At the PBE+D3 level, the (110) surface of fluorite-type AuGa2 (6.6 Å thick) (remark: doubtful) shows a density of states within about 0.2 eV of the Fermi level of 0.375 states/eV per atom.
At the r2SCAN meta-GGA level, the (0001) surface of MnCo2 (P-3m1) (5.9 Å thick) (remark: doubtful) shows a density of states within about 0.2 eV of the Fermi level of 1.408 states/eV per atom.
At the DFT (PBEsol) level, the (101) surface of CsMn2P2 (I4/mmm) (7.3 Å thick) shows a density of states within about 0.2 eV of the Fermi level of 0.452 states/eV per atom, a spin polarisation near the Fermi level of -52.26 % and a largest spin moment on one atom of 2.936 μB.
At the DFT-LDA level, a (111) film of W (about 7 Å thick, with Au for the outermost W) shows a density of states within about 0.2 eV of the Fermi level of 0.918 states/eV per atom.
At the rev-vdW-DF2 level, Hf2TiN3 (Immm) shows a density of states within about 0.2 eV of the Fermi level of 0.376 states/eV per atom.
At the DFT (PBE) level, ThCr2Si2-type YIr2Si2 shows a density of states within about 0.2 eV of the Fermi level of 0.336 states/eV per atom.
At the DFT-LDA level, the (0001) surface of hexagonal Ni3Sn (8.4 Å thick) (remark: doubtful) shows a density of states within about 0.2 eV of the Fermi level of 0.896 states/eV per atom.
According to revPBE+D3(BJ), ordered Sn0.5Ge0.5Se2 (P2/m) (remark: doubtful) has a density of states within about 0.2 eV of the Fermi level of 0.122 states/eV per atom.
According to DFT (PBEsol), the (110) surface of Pt2Mo-type VNi2 (Immm) (8.1 Å film) has a density of states within about 0.2 eV of the Fermi level of 1.215 states/eV per atom.
At the revPBE level, B20 AlPt (remark: doubtful) shows a density of states within about 0.2 eV of the Fermi level of 0.172 states/eV per atom.
At the DFT (PBE) level, the (100) surface of D0a TaNi3 (4.2 Å thick) (remark: doubtful) shows a density of states within about 0.2 eV of the Fermi level of 0.757 states/eV per atom.
According to DFT (PBEsol), the (010) surface of ordered Hf0.5Ti0.5Si (P2_1/m) (3.7 Å thick) has a density of states within about 0.2 eV of the Fermi level of 0.756 states/eV per atom.
At the r2SCAN meta-GGA level, the (101) surface of MoNi (P4/nmm) (10.9 Å film) shows a density of states within about 0.2 eV of the Fermi level of 1.150 states/eV per atom.
According to DFT (PBEsol), the (11-20) surface of rhombohedral Bi (R-3m) (18.1 Å film) has a density of states within about 0.2 eV of the Fermi level of 0.395 states/eV per atom.
According to r²SCAN+rVV10, the (100) surface of Co2NiSi6 (I4/mmm) (3.8 Å film) (remark: doubtful: the cell's symmetry or starting geometry may have kept it from a lower structure) has a density of states within about 0.2 eV of the Fermi level of 0.429 states/eV per atom.
According to DFT (PBE), the (11-20) surface of AuInSn (R-3m) (7.0 Å thick) (remark: doubtful) has a density of states within about 0.2 eV of the Fermi level of 0.422 states/eV per atom.
According to WC, the (110) surface of RhAl3 (P4/mmm) (8.0 Å thick) has a density of states within about 0.2 eV of the Fermi level of 0.546 states/eV per atom.
At the DFT (PBEsol) level, CaAl2Ge2 (P-3m1) shows a density of states within about 0.2 eV of the Fermi level of 0.122 states/eV per atom.
According to PBE+D3(BJ), the (010) surface of Cu2Al3 (C2/m) (17.5 Å thick) has a density of states within about 0.2 eV of the Fermi level of 0.337 states/eV per atom.
According to DFT (PBEsol), the (110) surface of AgCuIn6 (C2/m) (7.8 Å film) has a density of states within about 0.2 eV of the Fermi level of 0.415 states/eV per atom.
At the DFT (PBE) level, the (100) surface of V2Al5 (P4/mbm) (9.0 Å film) shows a density of states within about 0.2 eV of the Fermi level of 0.925 states/eV per atom.
At the WC level, the (0001) surface of Co3Ga (P6_3/mmc) (4.0 Å thick) shows a density of states within about 0.2 eV of the Fermi level of 1.229 states/eV per atom, a spin polarisation near the Fermi level of -69.88 % and a largest spin moment on one atom of 1.581 μB.
At the DFT (PBE) level, the (001) surface of orthorhombic Ni3Sn2 (4.1 Å thick) shows a density of states within about 0.2 eV of the Fermi level of 0.961 states/eV per atom.
At the DFT-LDA level, the (100) surface of ZrNiGe2 (Pmn21) (3.9 Å film) shows a density of states within about 0.2 eV of the Fermi level of 0.612 states/eV per atom.